* CaIrPtO6 (P312): DFT-PBEsol (remark: without LO-TO splitting) highest zone-center phonon frequency 667 cm-1